* Mg solute at the Σ9 (114)[1-10] STGB in fcc Ir, solute coverage 0.8 atoms/nm²: RPBE (remark: the same calculation in r2SCAN missed its lab check; a lower structure may exist) ΔE<sub>seg</sub> of the lowest-energy segregation site vs. the most stable bulk Ir site (negative = favourable) -0.75 eV